Calculated properties

## wurtzite aluminium nitride, point defect Ta_Al, charge +2, no free-carrier scattering, 1e20 defects/cm³
HSE06 (partly with r2SCAN force constants) + T-matrix and Boltzmann transport results
remark: the same calculation in r2SCAN missed its lab check on dopants that give free carriers; the defect's scattering is probably a little low
mean phonon-defect scattering rate from the force-constant change alone (2 THz): 0.38 ns⁻¹
mean phonon-defect scattering rate from the force-constant change alone (3 THz): 2.1 ns⁻¹
mean phonon-defect scattering rate from the force-constant change alone (4 THz): 6.8 ns⁻¹
mean phonon-defect scattering rate from the force-constant change alone (6 THz): 43 ns⁻¹
mean phonon-defect scattering rate from the force-constant change alone (8 THz): 55 ns⁻¹
mean phonon-defect scattering rate from the force-constant change alone (12 THz): 59 ns⁻¹

## fluorine-terminated m-HfO2(-111) with a F surface density of 18.3 nm⁻², reaction Hf* + F* + Sn(acac)2(g) → Hf(acac)* + SnF(acac)(g) at a top Hf atom (originally bonded to already come out onto the surface, 6.3 Å from its site, and has 6 F), in a rebuilt form of the surface, 1.31 nm² cell
r2SCAN+rVV10 results
remark: not checked against measurements; the surface has many rebuilt forms, and lower ones may exist; the surface is metastable, as it has a lower form
reaction energy of the ligand's uptake: -1.29 eV